DFT results

Compound; Case; Theory; Remark; Result
reaction Ni(tmeda)Cl2* → Ni(CH3N(CH2)CH2CH2N(CH3)CH3)Cl2* + H* on Al/Ni-terminated NiAl(110) precovered with 11.0 H per nm²; 1.64 nm² cell, tmeda: tetramethylethylenediamine; r2SCAN+rVV10//rev-vdW-DF2; "the same calculation in rev-vdW-DF2 missed its lab check on clean surfaces' barriers; may be bound too weakly, as this method favours another spin"; "E_TS − E_IS, with the adsorbed reactant as initial state 1.72 eV; transition-state energy relative to that on the clean surface, both referenced to the gas phase 0.26 eV"
gas-phase dissociation CrCp(CO)2(NO) → CrCp(CO)(NO) + CO; -; B2GP-PLYP-D3(BJ)//ωB97X-D3(BJ); "not checked against measurements; the double hybrid and the other functionals disagree"; bond strength (BDE, 0 K) 3.83 eV